Simulation summary

TASK run on lanthanum substituting for silicon near the interface of amorphous La2O3 on amorphous SiO2, distance to interface 1 = 3.0 Å, in a-SiO2, O coordination number 4 (remark: one site in one model; shallow levels aren't counted; includes a wider rearrangement of the stack) finished: stable charge state q for any E_F in the a-La2O3 gap = -1 e